[transition-state theory on r2SCAN+rVV10] bare Cu(111), H2O adsorbed on a full inhibitor layer of pyrrole (bound by pyrrole → C4H4N* + ½ H2; 4.0 per nm²), 1.48 nm² cell, gas at 10 Pa (remark: this method missed its lab check on layers' densities and losses; includes a rearrangement of the surface): log10 θ_mol,eq (fractional, non-reactive) at 250 °C = -7.8
[transition-state theory on optB88-vdW//r2SCAN+rVV10] model native oxide of Cu: Cu2O(100), bridging OH coverage 5.6 per nm², bis(tert-butylimido)bis(dimethylamido)molybdenum adsorbed, 1.43 nm² supercell, gas pressure 10 Pa (remark: not checked against measurements): log10 θ_mol,eq (fractional, non-reactive) at 250 °C = -4.3